Q: What does hybrid DFT (HSE06) give for a Cd-on-Tl substitution in a sheet of calcium thallium iodide (CaTlI3) (1 out of 6)?
A: The substitution energy E_sub is 1.32 eV.

Task: estimate the PBEsol+DMFT result for ZrTa2MoSi2 [Fmm2].
Answer: long-time d-shell moment in the paramagnet (maximum over sites) 0.145 μ_B, maximum short-time (τ = 0) d-shell moment 1.776 μ_B and ratio of the quasiparticle effective mass to the band mass 1.050

Q: What does MS-B86bl give for ZrS2 [Fd-3m] (remark: doubtful: it includes the strain energy of another functional's geometry)?
A: The enthalpy of formation is -1.53 eV/atom.
Experiment gives ZrS2 (P-3m1) a formation enthalpy of -135.3 kcal/mol, or -1.956 eV/atom (298 K).

Task: estimate the hybrid DFT (HSE06) result for a (001)-oriented film of Sc5Si2Te2 (thickness ≈ 11 Å, indices referred to the ordered cell).
Answer: work function φ 2.82 eV

Task: estimate the hybrid DFT (HSE06) result for the (110) surface of Y4ScAg5 intermetallic [P4/mmm] (7.4 Å slab) (remark: doubtful: it includes the strain energy of another functional's geometry).
Answer: surface energy σ 1.09 J/m²

Q: What does MACE-MPA-0 (machine-learned potential) give for IrCo4Ni2 intermetallic [R3m]?
A: The average volume per atom is 11.7 A^3/atom.

Task: estimate the DFT (LDA) result for the (100) surface of Zr2TiN [Immm] (6.6 Å film).
Answer: average DOS within approximately ±0.2 eV of the Fermi level 1.251 states/eV per atom

Q: What does DFT (LDA) give for a neutral S vacancy in Pt3S4Te2 [C2/m] (27-atom supercell, elemental reference states) (remark: doubtful: it includes the strain energy of another functional's geometry)?
A: The E_form is 2.19 eV.

Q: What does DFT-PBEsol give for Rh3Ni [Fmmm] (remark: doubtful: it relaxed to a cell whose proportions differ from the given one's by over 8%)?
A: The net magnetic moment μ is 0.21 Bohr magnetons per atom.

Q: What does DFT-PBEsol give for a Pd-on-Mn substitution in L12 MnPt3 [Pm-3m] (1 out of 8) (remark: doubtful)?
A: The substitution energy E_sub is 1.34 eV.

Q: What does DFT (r2SCAN) give for a neutral Cu vacancy (10-fold site) in Co3Cu3Al8 [P-1] (28-atom cell)?
A: The average DOS within approximately ±0.4 eV of the Fermi level is 0.364 states/eV per atom.

Q: What does r2SCAN+SOC give for niobium ruthenium carbide (NbRuC) [P4/nmm]?
A: The average DOS within approximately ±0.4 eV of the Fermi level is 0.595 states/eV per atom.

Task: estimate the MS0 result for the (100) surface of CaPtAl intermetallic [P4/nmm] (10.5 Å slab).
Answer: work function φ 3.52 eV

Q: What does hybrid DFT (HSE06) give for Ga substituting for Si in La5Si2Sb [Fmmm] (1 in 8) (remark: doubtful: this method may have relaxed the cell to another structure than the given one)?
A: The substitution energy E_sub is 0.08 eV.

Q: What does HSE12s give for YTiCu3Pd3 intermetallic [Pm]?
A: The computed band gap E_g is 0.00 eV.

Task: estimate the PBEsol+D3 result for the (100) surface of magnesium lanthanum silver silicide (MgLaAgSi2) [I-4m2] (4.2 Å slab).
Answer: average DOS within approximately ±0.2 eV of the Fermi level 0.494 states/eV per atom